DFT results

Compound, Symmetry, Theory, Result
MgZnO2, P-4m2, LDA, a-axis lattice constant 3.216 Å; c 4.428 Å; D_calc 4.411 g/cm³; mean nearest-neighbor separation 1.950 Å; mean nearest-neighbour (NN) distance of magnesium for a coordination number of 4 1.947 Å
Pd2AsPBr2, P21, GGA-PBE, a-axis lattice constant 5.867 Å; cell length b 6.870 Å; c 6.820 Å; D_calc 5.782 g/cm³; mean nearest-neighbor separation 2.366 Å; β (conventional cell) 90.42 deg